DFT results

According to DFT-r2SCAN, Zn5TeSe4 (R3m) (T/K = 300) has a lattice thermal conductivity of 11 W/(m K), an isotopically pure lattice thermal conductivity of 12 W/(m K), a lattice thermal conductivity in 100 nm grains of 5.5 W/(m K), a lattice thermal diffusivity of 6.9 mm²/s, an isochoric heat capacity of 1.65 MJ/(m³ K) and a heat capacity weighted anharmonic linewidth percent of frequency of 0.97.